First-principles data

RuAl (No. 221), vacancy-assisted Sc migration, substituting for Al, as a complex with a vacant Al site by r²SCAN (remark: not checked against measurements; a structure wasn't relaxed in its final electronic state; the vacancy wasn't relaxed in its final electronic state; in the lowest pair an atom of Ru has filled the Al vacancy and left its own site empty) -> Eb(solute–vacancy), with Eb > 0 for attraction 0.19 eV